Simulation summary

crystal & space group & theory & result \\
\hline
Ni2CaP2 & I4/mmm, No. 139 & DFT-PBEsol & bulk resistivity at room temperature 12.4 μΩ cm \\
LaH2Se2Cl & P2_1/m, No. 11 & DFT-r2SCAN & magnetic moment 0.00 Bohr magnetons per atom \\